Within HSE06 ΔSCF on r2SCAN geometries, a Ga atom (with a share of the trapped electrons; neighbours O at 1.82, 1.95 and 1.95 Å; nearest metal Zn at 2.81 Å; 1.39 Å from the defect) at an O vacancy (charge 0; the missing O was bonded to 2 In, 1 Ga and 1 Zn; nearest metals Ga at 1.4 Å, In at 2.0 Å, Zn at 2.5 Å, In at 2.7 Å and Zn at 3.2 Å) in InGaZnO₄ (amorphous) (remark: not checked against measurements; a learned potential made the glass) is found to have a core-level Ga 2p binding-energy shift (relative to its element's mean in the defect-free film) of -0.64 eV.